Calculated properties

Within rev-vdW-DF2, the loss of one H atom from adsorbed HCOOH to the Mo(321) surface, leaving COOH* and H*, at a CH$_{2}$CHCH$_{2}$ precoverage of 2.7 per nm² (surface cell area 1.11 nm²) (remark: this method missed its lab check on clean surfaces' barriers; the barrier may be too high, as the path starts above the reactants' lowest state; any barrier to entering the layer is left out) is found to have an E$_{TS}$ relative to the gas-phase reactant of -1.04 eV.

H$_{2}$O* dissociation to OH* and H* on the Ir(211) surface at a Cp precoverage of 1.6 nm⁻² (surface cell area 1.82 nm²) was studied in optB88-vdW//rev-vdW-DF2 (remark: the same calculation in rev-vdW-DF2 missed its lab check on clean surfaces' barriers; any barrier to entering the layer is left out), where its E$_{TS}$ relative to the gas-phase reactant equals -0.05 eV.

Within RPBE//rev-vdW-DF2, the reaction CH3CH2OH* → CH3CH2O* + H* on Rh(111) precovered with 1.9 (MeCp) per nm² (1.57 nm² cell) (remark: any barrier to entering the layer is left out) is found to have an E$_{TS}$ relative to the gas-phase reactant of 1.00 eV.

Within r²SCAN+rVV10//rev-vdW-DF2, the reaction O2* → 2 O* on Ru(10-15) precovered with 0.6 cymene per nm² (1.69 nm² cell, cymene: p-cymene) (remark: the same calculation in rev-vdW-DF2 missed its lab check on clean surfaces' barriers; the search may have missed a lower arrangement of the layer; any barrier to entering the layer is left out) is found to have an E$_{TS}$ relative to the gas-phase reactant of -2.71 eV.